First-principles data

At the DFT (PBE) level, PbAl2O4 (Cm) shows a net spin moment of 0.00 μB per atom.

According to r2SCAN+U, Li3Fe5O12 (R3) (remark: the magnetic order is undecided) has a net spin moment of 0.16 μB per atom.

At the DFT (PBE) level, Ta2WGeC (Cmcm) shows a net spin moment of 0.00 μB per atom.

According to DFT (PBE), K2SO4 (Cmcm) has a net spin moment of 0.00 μB per atom.

At the r2SCAN+U level, CaV2O5 (Pmmn) shows a net spin moment of 0.00 μB per atom.

According to r2SCAN meta-GGA, AgCu3S2 (P21) has a net spin moment of 0.00 μB per atom.

At the r2SCAN+D4 level, LiScSe2 (P42/mmc) shows a net spin moment of 0.00 μB per atom.

According to r2SCAN meta-GGA, CsNb2O4 (Pmc21) has a net spin moment of 0.07 μB per atom.

At the DFT (PBE) level, BiOF (I4mm) shows a net spin moment of 0.00 μB per atom.

At the r2SCAN+rVV10 level, γ-PdCl2 (P21/c) shows a net spin moment of 0.00 μB per atom.

According to r2SCAN meta-GGA, Sr2LaInS4 (P4/nmm) has a net spin moment of 0.00 μB per atom.

At the r2SCAN meta-GGA level, RbAg2As (P4/nmm) shows a net spin moment of 0.00 μB per atom.